Compound; Space group; Case; Method; WGP extinction ratio at λ = 290 nm [dB]; Optical transmittance of the wire grid at a wavelength of 290 nm [%]
monoclinic sodium cuprate(III) (NaCuO2); C2/m; gap: HSE06, wavelength: 290, period: 80, width: 24, height: 119; Meep, on r2SCAN+U with the gap of HSE06; 20.8; 69